Computed values

Within DFT-PBEsol, a neutral H interstitial defect (H_i) in rhombohedral scandium(III) fluoride [R-3c, no. 167] (simulation box of 32 atoms) (remark: doubtful) is found to have a largest spin moment on one atom of 0.831 μB. MnBiS2Br (100) [C2/m, no. 12] (thickness t = 12.5 Å) was studied in HISS (remark: not the ground state), where its largest spin moment on one atom equals 4.614 μB.